Simulation summary

Crystal; Symmetry; System; Method; Remark; Fermi contact hyperfine parameter a of ¹¹⁵In [MHz]; Axial hyperfine parameter b for indium-115 (with A∥ = a + 2b) [MHz]
bixbyite In₂O₃; Ia-3; In-site Al complexed with In-site Mo, charge +2, spin 1/2, on the In site with 6 O at a mean 2.18 Å and the In site with 6 O at a mean 2.19 Å, about C1 symmetry, nucleus: In with 6 O at 2.11 to 2.27 Å, 3.34 Å from the atom with the most spin; r²SCAN on HSE06 geometries; the isotropic part lacks core polarization; 302; 4.58